First-principles data

Q: What does GGA-PBEsol give for LaPt4Pd (P6/mmm)?
A: The C33 is 355.2 GPa, the C44 is 77.93 GPa, the ω_max(Γ) of the simulation cell is 251.4 cm⁻¹, the ν (Hill average) is 0.316, the polycrystalline P-wave velocity is 4.401 km s⁻¹ and the speed of sound (shear waves, polycrystal) is 2.282 km s⁻¹.

Task: estimate the GGA-PBEsol result for the (110) surface of Cr3CAs (Cmcm) (film thickness 8.4 Å) (remark: not the ground state; doubtful).
Answer: E_surf 2.13 J/m²

Q: What does HISS+SOC give for the (110) surface of TaW2Mo (F-43m) (film thickness 11.2 Å) (remark: doubtful: it includes the strain energy of another functional's geometry)?
A: The E_surf is 3.70 J/m².

Q: What does r²SCAN give for a tin-for-germanium substitution in FeGaGe (Fddd) (1-in-12 replacement)?
A: The mean density of states in a window of roughly ±0.4 eV centred on EF is 0.446 states/eV per atom, the spin polarization near the Fermi level is -14.99 %, the total magnetization of the cell is 18.95 μ_B and the max. atomic spin moment ms is 1.927 μ_B.

Task: estimate the HSE06 result for Si2SO3 (C2).
Answer: GH 31.71 GPa, Hill-averaged Young's modulus 71.57 GPa, E_mix (ref. SiS2 and SiO2, both I-42d) 66.24 meV atom⁻¹, ν (Hill average) 0.129, polycrystalline P-wave velocity 5.785 km s⁻¹ and speed of sound (shear waves, polycrystal) 3.777 km s⁻¹

Q: What does HSE06 give for the (110) surface of Ba3Pd2Ge4 (C2/m) (11.9 Å film)?
A: The work function is 3.08 eV.

Q: What does HSE06 give for ScPdCuSn (F-43m) (remark: doubtful: it includes the strain energy of another functional's geometry)?
A: The formation energy per atom is -0.77 eV/atom.

Q: What does B1WC give for a chromium-for-tantalum substitution in tantala (Pmmn) (with 25% chromium)?
A: The calculated max. energy gap near EF is 2.258 eV, the calculated energy gap between occupied and unoccupied states is 2.258 eV, the total magnetization of the cell is 1 μ_B and the max. atomic spin moment ms is 1.059 μ_B.
Measurements on undoped Ta2O5 (phase not stated) find a band gap of 4.2 eV (300 K).